Simulation summary

Within DFT (PBEsol), RuNiGe2 (P21/m, No. 11) is found to have a mean density of states in a window of roughly ±0.2 eV centred on EF of 0.420 states/eV per atom.
K4IBr2Cl (I4/mmm, No. 139) was studied in r2SCAN meta-GGA, where its ε∞ (isotropic average) equals 2.745, its orientationally averaged refractive index in the long-wavelength limit equals 1.657 and its signed birefringence (nε − nω) equals -0.006.